Computed values

monoclinic PdPt3Te4 (palladium platinum telluride) (space group C2/m) by HSE06 -> density of states within about 0.2 eV of the Fermi level 0.412 states/eV per atom
tetragonal Zr2Bi intermetallic (space group I4/mmm), at the lattice parameters of Ti2Bi by PBEsol -> density of states within about 0.2 eV of the Fermi level 0.761 states/eV per atom